DFT results

## SrHf<sub>2</sub>N<sub>3</sub> (C2/m)
r2SCAN results
atomic volume: 13 A^3/atom

## K<sub>2</sub>ZnO<sub>2</sub> (110) surface (I4/mmm)
r2SCAN results
r2SCAN E<sub>ads</sub>(CH<sub>4</sub>, molecular): -0.12 eV

## Mg<sub>2</sub>RhPd (Fm-3m)
r2SCAN results
total magnetic moment per atom: 0.0 Bohr magnetons per atom

## Mo<sub>2</sub>PdB<sub>2</sub> (001) surface (Pmmn)
r2SCAN results
γ<sub>surf</sub>: 1.9 J/m^2

## KNa(HNO<sub>3</sub>)<sub>4</sub>(NO<sub>3</sub>)<sub>2</sub> (P1)
r2SCAN+rVV10 results
B<sub>0</sub>: 14 GPa

## Cs2Hg (P-3m1)
r2SCAN+rVV10 results
formation energy per atom: -0.1 eV per atom

## LiRhAl<sub>2</sub> (R-3m)
r2SCAN results
total magnetic moment per atom: 0.0 Bohr magnetons per atom

## MoTe<sub>5</sub>O<sub>18</sub> (P-3)
HSE06 results
computed SOC-corrected band gap: 3.17 eV